First-principles data

| Crystal | Case | Method | Remark | ¹⁷O quadrupolar coupling constant C_Q [MHz] | EFG tensor asymmetry |
|---|---|---|---|---|---|
| amorphous InGaZnO4 (a-InGaZnO4) | O atom (bonded to 1 In and 2 Zn at 1.93 to 2.12 Å), defect-free, melt-quenched sample 3 | r2SCAN | such values missed their lab check; a learned potential made the glass | 4.27 | 0.56 |